Simulation summary

We ran r2SCAN+D4 on a neutral N vacancy (site 4 of 4) in Al2 In1 N3 (#146) (24-atom supercell, elemental reference states) and found that its ΔEf is 6.35 eV.
When a neutral Ru-on-Ag antisite in Ag1 Ir1 Ru6 (#123) (32-atom supercell, elemental reference states) is calculated with PET-OMat-S (machine-learned potential), the ΔEf is -1.98 eV.